DFT results

1T-HfSe2 [P-3m1] by rev-vdW-DF2 => volume 25 Å³/atom
vanadium ruthenium silicide VRuSi [I4mm], in the unit cell of MoRuSi by HSE06 => density of states within about 0.2 eV of the Fermi level 0.578 states/eV per atom, mean Fermi velocity 3.884 10⁵ m/s
CaAlSi [P4/nmm] by rev-vdW-DF2 => density of states within about 0.2 eV of the Fermi level 0.641 states/eV per atom
wurtz-stannite ZnAg2SiS4 by PET-OMat-S+D3(BJ) (machine-learned potential) => energy of formation -0.6 eV/atom
RbC2N2Br [C2/m], -2.25% biaxial strain in (001), no Poisson relaxation by EV93 => mean electronic relative permittivity 2.270, long-wavelength refractive index (mean over directions) 1.507
intermetallic VPd2Au [P4/mmm], uniaxial strain ∥ [100]: +1.5%, transverse dimensions constant by SevenNet-0 (machine-learned potential) => energy relative to the unstrained cell 2.797 meV/atom, uniaxial stress, positive in tension 3.770 GPa
monoclinic aluminum niobate [C2/m] by r2SCAN => bulk modulus 194 GPa
Mg2Zr2Cd [I4/mmm] by r2SCAN (remark: without LO-TO splitting) => top optical phonon 263 cm-1
titanium orthosilicate (TiSiO4) [Cmmm] by PBEsol => hole mass (harmonic mean over directions) 1.788 m_e, shear modulus (Hill average) 149.5 GPa, Young's modulus (Hill average) 375.7 GPa, Poisson's ratio (Hill average) 0.256, longitudinal speed of sound in a polycrystal 10.36 km/s
calcium aluminum carbide CaAl2C2 [P-3m1], under biaxial strain of -2.4% in the (0001) plane by PBEsol on HSE06 bands + spin-orbit coupling => electron mobility at 300 K (mean over directions) 181.5 cm²/(V s), electron mobility at 300 K (in the strained plane, on average) 242.0 cm²/(V s), electron mobility at 300 K (normal to the strained plane) 60.36 cm²/(V s), hole mobility at 300 K (mean over directions) 80.98 cm²/(V s), hole mobility at 300 K (in the strained plane, on average) 96.94 cm²/(V s), hole mobility at 300 K (normal to the strained plane) 49.06 cm²/(V s)
Mg2TeO5 [Cmcm] by HSE06 => computed band gap 4.3 eV
barium gold indium oxide Ba2AuInO4 [P4/mmm] by LDA => volume 18 Å³/atom
lithium strontium arsenide Li4SrAs2 [R-3m], in the unit cell of Li4SrP2 by PBEsol => mean distance to the nearest neighbour 2.594 Å, mean distance from the As site to its 7 nearest neighbours 2.590 Å
manganese palladium oxide MnPd3O6 [Cmmm] by HISS => net moment 0.5 μB/atom
barium gallium telluride BaGa2Te4 [P4/nbm], in the unit cell of BaIn2Te4 by PBEsol => computed band gap 0.5 eV
intermetallic ZrTiZn4 [F-43m] by rVV10 (remark: doubtful: it includes the strain energy of another functional's geometry) => energy of formation -0.2 eV/atom